Computed values

r2SCAN+U run on MnTi3Sn2(PO4)6 in R3 finished: cell volume per atom = 13.2 Å³ per atom
r²SCAN run on Sc2Fe2CP2 in C2/m finished: electron occupation of the 3d subshell per scandium atom = 2.0, mean energy of the filled scandium 3d states measured from the Fermi level = -2.92 eV, electron occupation of the 3d subshell per iron atom = 7.0, mean energy of the filled iron 3d states measured from the Fermi level = -2.72 eV, electron occupation of the 2p subshell per carbon atom = 3.3, mean energy of the filled carbon 2p states measured from the Fermi level = -4.45 eV